Simulation summary

ordered Mg₀.₁₂₅Zn₀.₈₇₅Se [F-43m], arsenic incorporated on the magnesium sublattice, an ordered alloy by hybrid DFT (HSE06) => distance from the As atom to its nearest neighbour, Zn (charge -1) 2.51 Å, displacement of the As atom from the lattice site (charge -1) 0.84 Å